DFT results

2H-aluminum phosphide, +2% biaxial strain parallel to (0001) by PBEsol => out-of-plane strain normal to (0001) -1.020 %
MoWSe4 [P-3m1], +4.5% biaxial strain parallel to (0001) by PBE+D3(BJ) => strain energy per atom 51.30 meV per atom, average of the two in-plane principal stresses (tension taken as positive) 8.692 GPa